## hexagonal SiC (4H, P6₃mc) with 1.0×10²¹ Bi atoms/cm³ occupying 2.08% of the C positions, periodic array of neutral dopants, site beside 4 Si (hexagonal), at the undoped r2SCAN lattice, site symmetry 3m, no spin-orbit coupling
r2SCAN results
remark: not checked against measurements; another form is close in energy, and other methods may prefer it; the valence band edge is ill-defined
theoretical mean height above the valence band edge of the impurity band in the forbidden gap: 0.20 eV
theoretical offset from the valence band maximum to the bottom of the in-gap dopant band: -0.03 eV
theoretical energy above the VBM of the top of the impurity band in the bandgap: 0.41 eV
in-gap impurity band filling: 100 %
projection of the in-gap impurity band onto the Bi atom: 27 %
total projected weight of the in-gap impurity states on Bi's neighbors: 13 %

## wurtzite gallium(III) nitride, iron at the gallium position complexed with a nitrogen vacancy, charge 0, spin 2, about Cs symmetry, nucleus: Ga with 4 N at 1.95 Å, 3.22 Å from the atom with the most spin
HSE06 results
nuclear quadrupole coupling constant (NQCC) of gallium-69: -3.36 MHz
asymmetry parameter of the electric-field-gradient (EFG) tensor: 0.02
N↑ − N↓ in the atom's Voronoi cell: 0.007 electrons
s-projected spin magnetization within the atom's PAW sphere: 0.002 electrons
spin-up minus spin-down p occupation in the atom's PAW sphere: 0.004 electrons
d-orbital spin population in the atom's PAW sphere: 0.002 electrons

## a stack of monoclinic HfO2(010) between TiN(001) electrodes with 3.7 more O per nm², interface 2
LAK results
remark: one small model of the interface; the same calculation in HSE06 failed its lab check
SBH for electrons at the metal/oxide contact: 1.81 eV

## InGaZnO4 in P2/m, N on O's site, Ga and Zn ordered in rows, charge +1, spin 1, on the O site with 2 Ga and 2 Zn at a mean 1.99 Å, about Cs symmetry, nucleus: Ga with 4 O at 1.87 to 2.19 Å and 1 N at 1.95 Å, 1.95 Å from the atom with the most spin
PBEsol on HSE06 geometries results
remark: this charge is never the stable one; the isotropic part lacks core polarization
gallium-69 contact hyperfine constant: -81.8 MHz
axial hyperfine coupling constant b of ⁶⁹Ga (with A∥ = a + 2b): 0.81 MHz

## amorphous phase of In-Ga-Zn-O with 3:1:1 cation stoichiometry, O vacancy holding one H (charge 0; as H on metal; the missing O was bonded to 3 In and 1 Ga; nearest metals Ga at 1.6 Å, In at 2.3 Å, In at 2.5 Å, In at 3.6 Å and Ga at 3.8 Å)
r2SCAN results
remark: not checked against measurements; a learned potential made the glass; it may ionize in a larger cell; this form is never the stable one in HSE06
square root of the second central moment of the full EPR spectrum due to In, Ga and H hyperfine interactions: 142.4 mT
square root of the second central moment of the full EPR spectrum due to In, Ga and H hyperfine interactions without the nucleus contributing most: 32.9 mT
spin delocalization (participation ratio, fraction of the ~170-atom cell): 0.030

## intermediate in the gas-phase ligand metathesis Ni(CH2CHCH2)2 + BH3 → NiH(CH2CHCH2) + BH2CH2CHCH2, singlet, with both the old and the new bonds
PBE0-D3(BJ)//ωB97X-D3(BJ) results
remark: not checked against measurements
relative enthalpy at 298 K (vs. separated reactants): -119.2 kJ/mol

## Si(100)-(2×1) slab with one H per dimer atom, after 1.7 HCl molecules per nm² are adsorbed, removal of one surface atom as SiCl2(g), 1.18 nm² cell
RPBE//r²SCAN+rVV10 results
remark: not checked against measurements; a rebuilt layer, which a real surface needn't reach; an upper bound
ΔE_rem (minimum over sites found, any ligands supplied by the surface): 3.85 eV

## wurtzite Al0.67Sc0.33N with Ca on 6.25% of the cation sites and compensating vacancies on 2.08% of the N sites, stress-free, one quasi-random Al29Sc16Ca3N47 cell
PBEsol results
static dielectric constant in the c-plane, strain-clamped: 10.74
εzz (static, z ∥ c) at constant strain: 15.05

## reaction MoOCl4(g) + Si2H6(g) → Mo(s) + 2 SiCl2(g) + 3 H2(g) + 1/2 O2(g)
optB88-vdW//rev-vdW-DF2 results
remark: this method missed its lab check, putting depositions too far uphill
electronic energy change of the reaction, ΔE: 2.91 eV
thermodynamic driving force as ΔG of reaction at 200 °C, each gas at 1 bar: 0.51 eV
thermodynamic driving force as ΔG of reaction at 300 °C, each gas at 1 bar: 0.06 eV
thermodynamic driving force as ΔG of reaction at 400 °C, each gas at 1 bar: -0.40 eV

## 4H-SiC in P63mc, interstitial N next to interstitial N, 4H polytype, charge -1, spin 1/2, about C1 symmetry, nucleus: Si with 4 C at 1.85 to 1.90 Å, 2.52 Å from the atom with the most spin
DD-PBE0 on HSE06 geometries results
remark: this charge is never the stable one
N↑ − N↓ in the atom's Voronoi cell: 0.057 electrons

## dissociative electron attachment to gas-phase GaCl(AsH3) yielding Cl⁻ and Ga(AsH3)
PBE0-D3(BJ)//ωB97X-D3(BJ) results
remark: not checked against measurements
0 K thermochemical threshold energy: 1.11 eV

## the reaction Ti(NH2)Br4* → TiBr4* + NH2* on N/Ti-terminated TiN(100)
rev-vdW-DF2 results
remark: this method missed its lab check
activation barrier relative to the adsorbed reactant: 1.10 eV

## O interstitial near the amorphous HfO2/amorphous SiO2 interface, 0.3 Å into the amorphous HfO2 from interface 2, bonded to 2 O at charge +2, bonded to 1 Hf + 1 Si at charge -2
r2SCAN results
remark: one site in one model; shallow levels aren't counted; includes a wider rearrangement of the stack; probably a metastable form; its depth differs with its charge
equilibrium charge state for EF = E_VBM of a-HfO2: 1 e
stable charge q with the Fermi energy at the amorphous HfO2 conduction-band edge: -2 e

## carbon-depositing step CC(O)O* → CO2* + C* on the (10-15) face of ruthenium
r²SCAN+rVV10//rev-vdW-DF2 results
remark: the same calculation in rev-vdW-DF2 missed its lab check
activation barrier relative to the adsorbed reactant: 1.11 eV

## amorphous oxide of In and Ga in the atomic ratio 1:1, O atom (bonded to 3 In and 1 Ga; 3.61 Å from the defect) at interstitial H (charge -1; as H on metal; nearest metals Ga at 1.6 Å, In at 1.8 Å, Ga at 3.3 Å, In at 3.3 Å and In at 3.5 Å)
r2SCAN results
remark: not checked against measurements; a learned potential made the glass; usually not the lowest form at this charge; includes a lasting rearrangement of the glass; without the cell's charged background, about 0.2 eV higher per unit of positive charge; with the core hole its sign may differ
O 1s binding energy shift without final-state effects, relative to the O average in the defect-free film: -0.17 eV
ΔEB(O 1s, initial state) with respect to the same site in the defect-free cell: 0.00 eV

## a shorted capacitor of tetragonal (P4mm) PbTiO3 (001) between Ir-ended IrAl(001) electrodes, 17 cation planes thick, ending in PbO, CsCl-type IrAl strained to fit the film, abrupt single-domain model
LDA on r²SCAN+rVV10 geometries results
remark: the same calculation in HSE06 missed its lab check; the electrode is strained by up to 8.3%; sensitive to the k-mesh
EC − EF at the interface that the polarisation points away from: 0.64 eV
electron Schottky barrier height with polarization pointing toward the interface: 0.57 eV
p-type SBH (polarization away from the interface): 1.00 eV
depth of the valence-band maximum below the electrode Fermi level (P toward the interface): 1.06 eV